Calculated properties

A neutral O vacancy (site 1 of 6) in NbVO5 (space group C2) (28-atom cell) was studied in HSE06, where its theoretical gap between filled and empty levels equals 1.855 eV.